## InSiSe3 [No. 162], (10-13) slab, Se termination above Se, half a plane of Si, Se, In, Se and Se, from the bulk band edges
HSE06 hybrid DFT results
E_vac − E_CBM: 4.7 eV

## Ca2Pd2Si [No. 43], (111) slab, Ca termination above Si
r2SCAN meta-GGA results
E_vac − E_F: 2.5 eV